Calculated properties

According to ωB97X-D3(BJ), gaseous ZrCl4(OH2)⁻ (doublet, anion of: aquatetrachlorozirconium) has a highest Hirshfeld spin population on one Cl atom of 0.05 and a Hirshfeld spin population on the aqua ligand of 0.03.

At the ωB97X-D3(BJ) level, gaseous WCl5(SMe)⁻ (doublet, anion of: pentachloro(methanethiolato)tungsten) shows a highest Hirshfeld spin population on one Cl atom of 0.06 and a Hirshfeld spin population on the methanethiolato ligand of 0.01.

At the ωB97X-D3(BJ) level, gaseous WCl5(NCO)⁺ (doublet, cation of: pentachloro(isocyanato)tungsten) shows a highest Hirshfeld spin population on one Cl atom of 0.50 and a Hirshfeld spin population on the isocyanato ligand of 0.00.

According to ωB97X-D3(BJ), gaseous TaCl4(NHtBu)⁺ (doublet, cation of: (tert-butylamido)tetrachlorotantalum) (remark: the ion is at best metastable) has a highest Hirshfeld spin population on one Cl atom of 0.07 and a Hirshfeld spin population on the tert-butylamido ligand of 0.88.

At the ωB97X-D3(BJ) level, gaseous MoCl3(OEt)⁻ (quartet, anion of: trichloro(ethoxo)molybdenum) shows a highest Hirshfeld spin population on one Cl atom of 0.13 and a Hirshfeld spin population on the ethoxo ligand of 0.12.

According to ωB97X-D3(BJ), gaseous GeCl2(PMe3)⁻ (doublet, anion of: dichloro(trimethylphosphine)germanium) has a highest Hirshfeld spin population on one Cl atom of 0.06 and a Hirshfeld spin population on the trimethylphosphine ligand of 0.15.

According to ωB97X-D3(BJ), gaseous BCl2(OiPr)⁻ (doublet, anion of: dichloro(isopropoxy)borane) (remark: the ion is at best metastable) has a highest Hirshfeld spin population on one Cl atom of 0.12 and a Hirshfeld spin population on the isopropoxo ligand of 0.14.

At the ωB97X-D3(BJ) level, gaseous GaCl2(StBu)⁻ (doublet, anion of: (tert-butanethiolato)dichlorogallium) shows a highest Hirshfeld spin population on one Cl atom of 0.10 and a Hirshfeld spin population on the tert-butanethiolato ligand of 0.17.

At the ωB97X-D3(BJ) level, gaseous MoCl3(OMe) (name: trichloro(methoxo)molybdenum) shows a highest Hirshfeld spin population on one Cl atom of 0.16 and a Hirshfeld spin population on the methoxo ligand of 0.09.

According to ωB97X-D3(BJ), gaseous SiCl3(OMe)⁻ (doublet, anion of: trichloro(methoxy)silane) has a highest Hirshfeld spin population on one Cl atom of 0.19 and a Hirshfeld spin population on the methoxo ligand of 0.03.